Simulation summary

At the r2SCAN ΔSCF level, a Ga atom (neighbours O at 1.81, 1.83, 1.86 and 1.90 Å; nearest metal Zn at 2.93 Å; 3.64 Å from the defect) at interstitial H (charge +1; as a hydroxyl; nearest metals In at 2.6 Å, In at 2.7 Å, Ga at 3.0 Å, Ga at 3.0 Å and Zn at 3.4 Å) in a-InGaZnO₄ (remark: not checked against measurements; a learned potential made the glass; without the cell's charged background, about 0.2 eV higher per unit of positive charge) shows a ΔBE(Ga 2p) relative to the Ga mean in the defect-free film of -0.06 eV.